Within r2SCAN meta-GGA, ZrNb4Mo5 (P4/mmm) is found to have a bare Drude plasma energy of 7.19 eV, a minimum unscreened plasma energy over polarizations of 6.27 eV, a lowest plasmon energy of 11.37 eV, a −ε′/ε″ (633 nm) of 0.21, an absorptance averaged over the solar spectrum in the opaque limit of 31 % and a T_vis of a 10 nm film of 21 %. Within r2SCAN meta-GGA, MgMoPt2 (P4/mmm) is found to have a bare Drude plasma energy of 5.82 eV, a minimum unscreened plasma energy over polarizations of 4.91 eV, a lowest plasmon energy of 11.36 eV, a −ε′/ε″ (633 nm) of 0.24, an absorptance averaged over the solar spectrum in the opaque limit of 36 % and a T_vis of a 10 nm film of 19 %. LaPd (Cmcm) was studied in r2SCAN meta-GGA, where its bare Drude plasma energy equals 4.83 eV, its minimum unscreened plasma energy over polarizations equals 4.17 eV, its lowest plasmon energy equals 10.71 eV, its −ε′/ε″ (633 nm) equals 0.03, its absorptance averaged over the solar spectrum in the opaque limit equals 46 % and its T_vis of a 10 nm film equals 31 %. Within r2SCAN meta-GGA, Y2Pd3Zn (P63/mmc) is found to have a bare Drude plasma energy of 3.97 eV, a minimum unscreened plasma energy over polarizations of 3.21 eV, a lowest plasmon energy of 10.36 eV, a −ε′/ε″ (633 nm) of 0.21, an absorptance averaged over the solar spectrum in the opaque limit of 40 % and a T_vis of a 10 nm film of 25 %. Within r2SCAN meta-GGA, CoNiPt2 (Cmmm) is found to have a bare Drude plasma energy of 6.46 eV, a minimum unscreened plasma energy over polarizations of 6.07 eV, a lowest plasmon energy of 22.73 eV, a −ε′/ε″ (633 nm) of 0.39, an absorptance averaged over the solar spectrum in the opaque limit of 31 % and a T_vis of a 10 nm film of 18 %. Within r2SCAN meta-GGA, Fe2VGa (Fm-3m) is found to have a bare Drude plasma energy of 3.23 eV, a lowest plasmon energy of 17.28 eV, an absorptance averaged over the solar spectrum in the opaque limit of 42 %, a T_vis of a 10 nm film of 17 % and a mean imaginary dielectric constant ε₂ due to interband transitions at wavelengths of 800 to 2500 nm of 37. Within r2SCAN meta-GGA, NbCuAl (Amm2) is found to have a bare Drude plasma energy of 2.32 eV, a minimum unscreened plasma energy over polarizations of 1.89 eV, a lowest plasmon energy of 17.92 eV, a −ε′/ε″ (633 nm) of 0.16, an absorptance averaged over the solar spectrum in the opaque limit of 39 % and a T_vis of a 10 nm film of 23 %. Within r2SCAN meta-GGA, Sc2Pd2Zn (Immm) is found to have a bare Drude plasma energy of 4.28 eV, a minimum unscreened plasma energy over polarizations of 2.73 eV, a lowest plasmon energy of 11.45 eV, a −ε′/ε″ (633 nm) of 0.33, an absorptance averaged over the solar spectrum in the opaque limit of 41 % and a T_vis of a 10 nm film of 39 %. Y4AuZn3 (P4/mmm) was studied in r2SCAN meta-GGA, where its bare Drude plasma energy equals 3.74 eV, its minimum unscreened plasma energy over polarizations equals 3.20 eV, its lowest plasmon energy equals 12.58 eV, its −ε′/ε″ (633 nm) equals 0.04, its absorptance averaged over the solar spectrum in the opaque limit equals 46 % and its T_vis of a 10 nm film equals 31 %. HfZrGe (I4/mmm) was studied in r2SCAN meta-GGA, where its bare Drude plasma energy equals 4.14 eV, its minimum unscreened plasma energy over polarizations equals 3.31 eV, its lowest plasmon energy equals 17.50 eV, its absorptance averaged over the solar spectrum in the opaque limit equals 44 %, its T_vis of a 10 nm film equals 25 % and its hyperbolic bandwidth equals 0.00 eV. Within r2SCAN meta-GGA, SrCaGa4 (Imm2) is found to have a bare Drude plasma energy of 2.82 eV, a minimum unscreened plasma energy over polarizations of 2.43 eV, a lowest plasmon energy of 12.74 eV, an absorptance averaged over the solar spectrum in the opaque limit of 43 %, a T_vis of a 10 nm film of 14 % and a hyperbolic bandwidth of 0.00 eV. DyCuGe (P63mc) was studied in r2SCAN meta-GGA, where its bare Drude plasma energy equals 2.21 eV, its minimum unscreened plasma energy over polarizations equals 1.41 eV, its lowest plasmon energy equals 15.06 eV, its −ε′/ε″ (633 nm) equals 0.05, its absorptance averaged over the solar spectrum in the opaque limit equals 47 % and its T_vis of a 10 nm film equals 23 %. Within r2SCAN meta-GGA, Pd6SnSb2 (P-62m) is found to have a bare Drude plasma energy of 4.91 eV, a minimum unscreened plasma energy over polarizations of 4.47 eV, a lowest plasmon energy of 13.77 eV, a −ε′/ε″ (633 nm) of 0.33, an absorptance averaged over the solar spectrum in the opaque limit of 39 % and a T_vis of a 10 nm film of 30 %. Within r2SCAN meta-GGA, Sc6Mg2O (Fm-3m) is found to have a bare Drude plasma energy of 2.56 eV, a lowest plasmon energy of 3.70 eV, a transparency window width above the plasmon energy of 0.00 eV, a −ε′/ε″ (633 nm) of 0.56, an absorptance averaged over the solar spectrum in the opaque limit of 44 % and a T_vis of a 10 nm film of 42 %. BaLaPd2Zn2 (P-3m1) was studied in r2SCAN meta-GGA, where its bare Drude plasma energy equals 4.08 eV, its minimum unscreened plasma energy over polarizations equals 2.49 eV, its lowest plasmon energy equals 9.67 eV, its −ε′/ε″ (633 nm) equals 0.73, its absorptance averaged over the solar spectrum in the opaque limit equals 39 % and its T_vis of a 10 nm film equals 44 %. MoCrRh2 (I4/mmm) was studied in r2SCAN meta-GGA, where its bare Drude plasma energy equals 5.08 eV, its minimum unscreened plasma energy over polarizations equals 4.58 eV, its lowest plasmon energy equals 9.71 eV, its absorptance averaged over the solar spectrum in the opaque limit equals 33 %, its T_vis of a 10 nm film equals 8 % and its hyperbolic bandwidth equals 0.00 eV. Sc4PdCu3 (P4/mmm) was studied in r2SCAN meta-GGA, where its bare Drude plasma energy equals 5.40 eV, its minimum unscreened plasma energy over polarizations equals 5.16 eV, its lowest plasmon energy equals 12.64 eV, its −ε′/ε″ (633 nm) equals 0.53, its absorptance averaged over the solar spectrum in the opaque limit equals 39 % and its T_vis of a 10 nm film equals 55 %. Within r2SCAN meta-GGA, SrCa2Pt7B2 (R-3m) is found to have a bare Drude plasma energy of 3.08 eV, a minimum unscreened plasma energy over polarizations of 2.62 eV, a lowest plasmon energy of 12.61 eV, a −ε′/ε″ (633 nm) of 0.46, an absorptance averaged over the solar spectrum in the opaque limit of 39 % and a T_vis of a 10 nm film of 29 %. Within r2SCAN meta-GGA, Cu3GaSe4 (I-42m) is found to have a bare Drude plasma energy of 3.65 eV, a lowest plasmon energy of 1.91 eV, a transparency window width above the plasmon energy of 0.41 eV, an absorptance averaged over the solar spectrum in the opaque limit of 52 %, a T_vis of a 10 nm film of 89 % and a hyperbolic bandwidth of 0.00 eV. Within r2SCAN meta-GGA, VCrIrAl (F-43m) is found to have a bare Drude plasma energy of 3.70 eV, a lowest plasmon energy of 20.12 eV, an absorptance averaged over the solar spectrum in the opaque limit of 49 %, a T_vis of a 10 nm film of 15 % and a mean imaginary dielectric constant ε₂ due to interband transitions at wavelengths of 800 to 2500 nm of 19. RuCuGa2 (Cmme) was studied in r2SCAN meta-GGA, where its bare Drude plasma energy equals 2.94 eV, its minimum unscreened plasma energy over polarizations equals 2.65 eV, its lowest plasmon energy equals 17.91 eV, its absorptance averaged over the solar spectrum in the opaque limit equals 52 %, its T_vis of a 10 nm film equals 26 % and its hyperbolic bandwidth equals 0.00 eV. Sr3Au4Bi4 (Immm) was studied in r2SCAN+rVV10, where its bare Drude plasma energy equals 3.37 eV, its minimum unscreened plasma energy over polarizations equals 1.57 eV, its lowest plasmon energy equals 11.26 eV, its absorptance averaged over the solar spectrum in the opaque limit equals 49 %, its T_vis of a 10 nm film equals 27 % and its hyperbolic bandwidth equals 0.00 eV. Rh4PdGa3 (P4/mmm) was studied in r2SCAN meta-GGA, where its bare Drude plasma energy equals 3.83 eV, its minimum unscreened plasma energy over polarizations equals 3.73 eV, its lowest plasmon energy equals 18.58 eV, its −ε′/ε″ (633 nm) equals 0.06, its absorptance averaged over the solar spectrum in the opaque limit equals 42 % and its T_vis of a 10 nm film equals 22 %. Within r2SCAN meta-GGA, gamma-brass Rh2Zn11 is found to have a bare Drude plasma energy of 4.55 eV, a lowest plasmon energy of 13.79 eV, an absorptance averaged over the solar spectrum in the opaque limit of 42 %, a T_vis of a 10 nm film of 17 % and a mean imaginary dielectric constant ε₂ due to interband transitions at wavelengths of 800 to 2500 nm of 20. Within r2SCAN meta-GGA, HfNb2In (P4/mmm) is found to have a bare Drude plasma energy of 4.30 eV, a minimum unscreened plasma energy over polarizations of 3.74 eV, a lowest plasmon energy of 17.21 eV, an absorptance averaged over the solar spectrum in the opaque limit of 40 %, a T_vis of a 10 nm film of 18 % and a hyperbolic bandwidth of 0.00 eV. Within r2SCAN meta-GGA, YbNiGe2 (Immm) is found to have a bare Drude plasma energy of 2.79 eV, a minimum unscreened plasma energy over polarizations of 1.87 eV, a lowest plasmon energy of 16.17 eV, a −ε′/ε″ (633 nm) of 0.00, an absorptance averaged over the solar spectrum in the opaque limit of 45 % and a T_vis of a 10 nm film of 30 %. MgPt3Zn2 (Cmmm) was studied in r2SCAN meta-GGA, where its bare Drude plasma energy equals 6.92 eV, its minimum unscreened plasma energy over polarizations equals 6.30 eV, its lowest plasmon energy equals 16.30 eV, its −ε′/ε″ (633 nm) equals 0.41, its absorptance averaged over the solar spectrum in the opaque limit equals 34 % and its T_vis of a 10 nm film equals 30 %. Within r2SCAN meta-GGA, ordered ScHf0.5Zr1.5N3 (C2/m) is found to have a bare Drude plasma energy of 6.53 eV, a minimum unscreened plasma energy over polarizations of 6.12 eV, a lowest plasmon energy of 2.69 eV, a transparency window width above the plasmon energy of 0.09 eV, a −ε′/ε″ (633 nm) of 5.4 and an absorptance averaged over the solar spectrum in the opaque limit of 22 %. Within r2SCAN meta-GGA, CaLaNi6Pd2B2 (P6/mmm) is found to have a bare Drude plasma energy of 3.13 eV, a minimum unscreened plasma energy over polarizations of 2.28 eV, a lowest plasmon energy of 8.84 eV, an absorptance averaged over the solar spectrum in the opaque limit of 40 %, a T_vis of a 10 nm film of 22 % and a hyperbolic bandwidth of 0.00 eV. Within r2SCAN meta-GGA, lutecium (R-3m) is found to have a bare Drude plasma energy of 3.01 eV, a minimum unscreened plasma energy over polarizations of 1.91 eV, a lowest plasmon energy of 13.46 eV, a −ε′/ε″ (633 nm) of 0.04, an absorptance averaged over the solar spectrum in the opaque limit of 46 % and a T_vis of a 10 nm film of 27 %. Mg8Pd2Al (C2/m) was studied in r2SCAN meta-GGA, where its bare Drude plasma energy equals 5.28 eV, its minimum unscreened plasma energy over polarizations equals 4.93 eV, its lowest plasmon energy equals 10.33 eV, its −ε′/ε″ (633 nm) equals 1.9, its absorptance averaged over the solar spectrum in the opaque limit equals 17 % and its T_vis of a 10 nm film equals 25 %. Ca2Ag15In2 (R-3m) was studied in r2SCAN meta-GGA, where its bare Drude plasma energy equals 5.09 eV, its minimum unscreened plasma energy over polarizations equals 4.95 eV, its lowest plasmon energy equals 7.76 eV, its −ε′/ε″ (633 nm) equals 2.8, its absorptance averaged over the solar spectrum in the opaque limit equals 16 % and its T_vis of a 10 nm film equals 44 %.